Computed values

Formula	Space group	Functional	Mean NN distance [Å]	Lattice constant a [Å]	c [Å]	Mean distance between the indium site and the 10 closest atoms [Å]
InAu	P4/nmm	r²SCAN	2.782	3.960	5.581	3.118